Simulation summary

Ge4S2SeTe in Pm, uniaxially strained by -2% along [100] / rev-vdW-DF2 / calculated band gap 0.6 eV